Calculated properties

Formula; Space group; Theory; Total magnetic moment per atom [Bohr magnetons per atom]
ZrCo4Ag; F-43m, cubic; r2SCAN; 0.98
FeZnGe4; I4/mcm, tetragonal; r2SCAN; 0.00